Simulation summary

- amorphous Si2N2O with 1.7 NH2, 3.4 OH and 3.4 NH per nm², reaction O-H* + RuCp2 → O-Ru(C5H5)* + CpH (RuCp2 = bis(cyclopentadienyl)ruthenium), 1.18 nm² cell: r2SCAN+rVV10 (remark: one patch of a glass that a learned potential made; the slab has a lower form) zero-point correction to the transition-state energy (relative to the separated reactants) -0.07 eV
- pristine Ru(0001), reaction C8H10N* + H2O → PhNMe2 + OH* at a full inhibitor layer of N,N-dimethylaniline (bound by PhNMe2 → C8H10N* + ½ H2; 1.9 per nm²), lateral cell area: 1.57 nm²: r2SCAN+rVV10 zero-point correction to the transition-state energy (relative to the separated reactants) 0.00 eV
- bare C54-TiSi2(001), reaction C5H13O2Si* + H2O → C5H14O2Si + OH* at a full inhibitor layer of trimethoxy(propyl)silane (bound by Si(nPr)(OMe)3 → SiC5H13O2* + CH3O*; 1.3 per nm²), 1.57 nm² cell: r2SCAN+rVV10 (remark: the slab has a lower form) zero-point correction to the transition-state energy (relative to the separated reactants) -0.05 eV
- amorphous Al2O3 slab terminated by 7.2 F per nm², reaction F* + HfCl4 → Cl* + HfFCl3, lateral cell area: 1.11 nm²: r2SCAN+rVV10 (remark: one patch of a glass that a learned potential made; other bonds change too; the saddle may be that of another motion; the slab has a lower form) zero-point correction to the transition-state energy (relative to the separated reactants) 0.02 eV
- pristine Mo(110), reaction C8H20NSi* + H2 → SiMe2(nBu)(NMe2) + H* at a full inhibitor layer of butyl(dimethylamino)dimethylsilane (bound by SiMe2(nBu)(NMe2) → SiC8H20N* + ½ H2; 2.0 per nm²), lateral cell area: 1.54 nm²: r2SCAN+rVV10 zero-point correction to the transition-state energy (relative to the separated reactants) 0.03 eV
- SiOCH, modeled as methylated amorphous SiO2 with 2.8 Si-CH3 and 1.4 OH per nm², reaction O-H* + Cu(dmap)2 → O-Cu(dmap)* + Hdmap (Cu(dmap)2 = bis(1-dimethylamino-2-propoxo)copper), lateral cell area: 1.45 nm²: r2SCAN+rVV10 (remark: one patch of a glass that a learned potential made; the slab may have a lower form) zero-point correction to the transition-state energy (relative to the separated reactants) 0.09 eV
- pristine W(110), reaction C8H20NSi* + H2O → SiMe2(nBu)(NMe2) + OH* at a full inhibitor layer of butyl(dimethylamino)dimethylsilane (bound by SiMe2(nBu)(NMe2) → SiC8H20N* + ½ H2; 2.0 per nm²), lateral cell area: 1.48 nm²: r2SCAN+rVV10 zero-point correction to the transition-state energy (relative to the separated reactants) -0.06 eV
- wurtzite CoO(0001) with 5.7 bridging OH per nm² (a model of cobalt's native oxide), carrying the product of O-H* + Mo(NtBu)2(NMe2)2 → O-Mo(NtBu)2(NMe2)* + HNMe2, reaction Mo(NtBu)2(NMe2)* + H2 → MoH(NtBu)2* + HNMe2, lateral cell area: 1.40 nm²: r2SCAN+rVV10 (remark: the reference surface relaxed to a lower form) zero-point correction to the transition-state energy (relative to the separated reactants) 0.12 eV
- disordered RuO2/Ru(0001) with 3.8 OH nm⁻², a stand-in for ruthenium's native oxide, reaction O-H* + HfCpCl3 → O-HfCl3* + CpH (HfCpCl3 = trichloro(cyclopentadienyl)hafnium), lateral cell area: 1.57 nm²: r2SCAN+rVV10 (remark: a structure isn't fully relaxed; one patch of a glass that a learned potential made) zero-point correction to the transition-state energy (relative to the separated reactants) -0.15 eV